First-principles data

## Zr3SrBa2O9 (Pmm2, orthorhombic)
r2SCAN meta-GGA results
theoretical band gap: 3.77 eV

## Sn2Ge5Si (I-42m), -2% biaxial strain in the (001) plane
DFT (PBEsol) results
theoretical band gap: 0.00 eV